Calculated properties

Within DFT (r2SCAN), Cs2TaBr4I2 in I4/mmm is found to have an elastic constant C44 of 7.89 GPa, a Poisson's ratio (Hill) of 0.266, a polycrystalline longitudinal sound velocity of 1.985 km/s, a S-wave velocity of the polycrystalline material of 1.121 km/s and a Debye temperature from elastic constants of 109.7 K.
Within PET-OMat-S (machine-learned potential), FeCo4Ni4 in I4/mmm is found to have an elastic constant C44 of 129.6 GPa, a Poisson's ratio (Hill) of 0.295, a polycrystalline longitudinal sound velocity of 5.769 km/s, a S-wave velocity of the polycrystalline material of 3.111 km/s and a Debye temperature from elastic constants of 466.5 K.
Bi6MoO12 in R-3 was studied in PET-MAD-S 1.6 (machine-learned potential), where its elastic constant C44 equals 25.87 GPa and its Poisson's ratio (Hill) equals 0.323.
ScHfIrCu in F-43m was studied in DFT-PBEsol, where its elastic constant C44 equals 69.72 GPa, its Poisson's ratio (Hill) equals 0.355, its polycrystalline longitudinal sound velocity equals 4.368 km/s, its S-wave velocity of the polycrystalline material equals 2.071 km/s and its Debye temperature from elastic constants equals 271.9 K.
CsTlO2 in C2/m was studied in DFT-PBEsol, where its elastic constant C44 equals 24.54 GPa, its Poisson's ratio (Hill) equals 0.352, its polycrystalline longitudinal sound velocity equals 3.652 km/s, its S-wave velocity of the polycrystalline material equals 1.744 km/s and its Debye temperature from elastic constants equals 222.8 K.
Within SevenNet-0 (machine-learned potential), La3Pd2Ag in R-3c is found to have an elastic constant C44 of 11.24 GPa, a Poisson's ratio (Hill) of 0.421, a polycrystalline longitudinal sound velocity of 3.182 km/s, a S-wave velocity of the polycrystalline material of 1.175 km/s and a Debye temperature from elastic constants of 128.9 K.
Fe5Pt in R-3m was studied in EAM (force field) (remark: not the ground state), where its elastic constant C44 equals 22.02 GPa, its Poisson's ratio (Hill) equals 0.413, its polycrystalline longitudinal sound velocity equals 4.255 km/s, its S-wave velocity of the polycrystalline material equals 1.634 km/s and its Debye temperature from elastic constants equals 225.5 K.
NiCuZnAl in F-43m was studied in DFT-PBEsol, where its elastic constant C44 equals 112.5 GPa and its Poisson's ratio (Hill) equals 0.346.
Within DFT-PBEsol, MoMnFeGa in F-43m is found to have an elastic constant C44 of 126.1 GPa, a Poisson's ratio (Hill) of 0.304, a polycrystalline longitudinal sound velocity of 6.601 km/s, a S-wave velocity of the polycrystalline material of 3.502 km/s and a Debye temperature from elastic constants of 506.9 K.
Within PET-OMAD-S (machine-learned potential), Sc4AgIn2Ga in R-3m is found to have an elastic constant C44 of 19.53 GPa, a Poisson's ratio (Hill) of 0.380, a polycrystalline longitudinal sound velocity of 4.125 km/s, a S-wave velocity of the polycrystalline material of 1.814 km/s and a Debye temperature from elastic constants of 223.8 K.
Within DFT (r2SCAN), Rb2MnI6 in Fm-3m is found to have an elastic constant C44 of 7.56 GPa and a largest local magnetic moment (spin contribution) of 3.696 μ_B.
Within MACE-MPA-0 (machine-learned potential), Zr2MoCu in P4/mmm is found to have an elastic constant C44 of 37.01 GPa, a Poisson's ratio (Hill) of 0.333, a polycrystalline longitudinal sound velocity of 4.762 km/s, a S-wave velocity of the polycrystalline material of 2.382 km/s and a Debye temperature from elastic constants of 302.6 K.
Within PET-OMat-S (machine-learned potential), CdHg3ZnTe5 in R3m is found to have an elastic constant C44 of 13.33 GPa, a Poisson's ratio (Hill) of 0.304, a polycrystalline longitudinal sound velocity of 2.838 km/s, a S-wave velocity of the polycrystalline material of 1.507 km/s and a Debye temperature from elastic constants of 152.8 K.
Within MACE-MPA-0 (machine-learned potential), Rh4Co in R-3m is found to have an elastic constant C44 of 120.2 GPa, a Poisson's ratio (Hill) of 0.280, a polycrystalline longitudinal sound velocity of 6.252 km/s, a S-wave velocity of the polycrystalline material of 3.457 km/s and a Debye temperature from elastic constants of 478.7 K.
Within hybrid DFT (HSE06), Ag2MnSiS4 in I-42m is found to have an elastic constant C44 of 23.61 GPa, a largest local magnetic moment (spin contribution) of 4.509 μ_B, a Poisson's ratio (Hill) of 0.357, a polycrystalline longitudinal sound velocity of 4.608 km/s, a S-wave velocity of the polycrystalline material of 2.175 km/s and a Debye temperature from elastic constants of 260.9 K.
Cs2PtHgBr6 in I4/mmm was studied in PET-OMat-S (machine-learned potential), where its elastic constant C44 equals 1.07 GPa, its Poisson's ratio (Hill) equals 0.373, its polycrystalline longitudinal sound velocity equals 1.724 km/s, its S-wave velocity of the polycrystalline material equals 0.775 km/s and its Debye temperature from elastic constants equals 77.95 K.
Within Stillinger-Weber (force field), Cd2Zn2Se3Te in R3m is found to have an elastic constant C44 of 28.68 GPa, a Poisson's ratio (Hill) of 0.285, a polycrystalline longitudinal sound velocity of 4.278 km/s, a S-wave velocity of the polycrystalline material of 2.345 km/s and a Debye temperature from elastic constants of 260.9 K.
Within EAM (force field), Pt2NiAg in P4/mmm is found to have an elastic constant C44 of 58.24 GPa, a Poisson's ratio (Hill) of 0.375, a polycrystalline longitudinal sound velocity of 3.819 km/s, a S-wave velocity of the polycrystalline material of 1.710 km/s and a Debye temperature from elastic constants of 237.6 K.
Li2AgPSe4 in I-42m was studied in PET-OMAD-S (machine-learned potential), where its elastic constant C44 equals 10.31 GPa, its highest Gamma-point phonon wavenumber of the calculated cell equals 422.2 cm⁻¹, its ΔH_mix relative to Li3PSe4 (I-42m) and Ag3PSe4 (I-42m) equals -3.900 meV per atom, its Poisson's ratio (Hill) equals 0.360, its polycrystalline longitudinal sound velocity equals 3.401 km/s and its S-wave velocity of the polycrystalline material equals 1.590 km/s.
Sr4CaCdP2Bi2 in P4/mmm was studied in DFT-PBEsol, where its elastic constant C44 equals 13.88 GPa, its highest Gamma-point phonon wavenumber of the calculated cell equals 382.8 cm⁻¹, its Poisson's ratio (Hill) equals 0.247, its polycrystalline longitudinal sound velocity equals 3.693 km/s, its S-wave velocity of the polycrystalline material equals 2.140 km/s and its Debye temperature from elastic constants equals 219.5 K.
Within PET-OMat-S (machine-learned potential), Sr2NiCu in P63/mmc is found to have an elastic constant C44 of 12.46 GPa, a Poisson's ratio (Hill) of 0.263, a polycrystalline longitudinal sound velocity of 3.435 km/s, a S-wave velocity of the polycrystalline material of 1.949 km/s and a Debye temperature from elastic constants of 208.8 K.
Within SevenNet-0 (machine-learned potential), Ga3AlAs3Sb in R3m is found to have an elastic constant C44 of 20.25 GPa, a Poisson's ratio (Hill) of 0.312, an empirical Vickers hardness estimate of 3.531 GPa, a polycrystalline longitudinal sound velocity of 4.217 km/s, a S-wave velocity of the polycrystalline material of 2.202 km/s and a Debye temperature from elastic constants of 250.6 K.
HfZr4Zn in P4/mmm was studied in MACE-MPA-0 (machine-learned potential), where its elastic constant C44 equals 57.19 GPa, its Poisson's ratio (Hill) equals 0.362, its polycrystalline longitudinal sound velocity equals 4.121 km/s, its S-wave velocity of the polycrystalline material equals 1.919 km/s and its Debye temperature from elastic constants equals 231.0 K.
TiWCu in P4/nmm was studied in PET-OMat-S (machine-learned potential), where its elastic constant C44 equals 83.58 GPa, its Poisson's ratio (Hill) equals 0.304, its polycrystalline longitudinal sound velocity equals 5.064 km/s, its S-wave velocity of the polycrystalline material equals 2.688 km/s and its Debye temperature from elastic constants equals 364.3 K.